{"formula": "a-SiO2 with an OH site density of 4.1 sites/nm²", "case": "reaction C4H12NSi* + H2O → C4H13NOSi + H* at a full inhibitor layer of bis(dimethylamino)dimethylsilane (bound by SiMe2(NMe2)2 + H* → SiC4H12N* + C2H7N; 2.1 per nm²), 1.45 nm² supercell, gas pressure 10 Pa", "xc": "transition-state theory on HSE06-D3(BJ)//r2SCAN+rVV10", "remark": "r2SCAN+rVV10 missed its lab check on layers' densities and losses; one patch of a glass that a learned potential made; the slab has a lower form", "Arrhenius activation energy of the reaction from the adsorbed state at 250 °C [eV]": 1.59, "log10 of the rate constant from the adsorbed state in s⁻¹ at 250 °C": -3.0, "log10 of the backward rate constant (s⁻¹) at 250 °C": 0.6, "log10(k_des/s⁻¹) of the gaseous product at 250 °C": 12.2, "decadic logarithm of the reaction probability per incident molecule at 250 °C": -15.0}